r2SCAN-D4//ωB97X-D3(BJ) predicts that the gas-phase dissociative ionization e⁻ + InH2(NHtBu) → InH2⁺ + NHtBu + 2 e⁻ (remark: not checked against measurements) has a thermodynamic threshold (T = 0 K) of 9.59 eV.